Calculated properties

compound & symmetry & system & method & result \\
\hline
CuIrSiS$_4$ & Imma & 300 K & DFT (r2SCAN) & lattice thermal conductivity 17 W m⁻¹ K⁻¹; lattice thermal conductivity κ$_l$ in the absence of isotopic disorder 17 W m⁻¹ K⁻¹; polycrystalline lattice thermal conductivity (100 nm grain size) 6.9 W m⁻¹ K⁻¹; lattice thermal diffusivity (D$_{lat}$) 8.1 mm²/s; isochoric heat capacity per unit volume 2.13 MJ/(m³ K); anharmonic linewidth/frequency (heat-capacity-weighted, %) 1.1 \\
Ba$_2$Fe$_2$Ti$_4$O$_{13}$ & C2/m & - & r2SCAN+U & net magnetic moment μ 0.00 μ_B/atom \\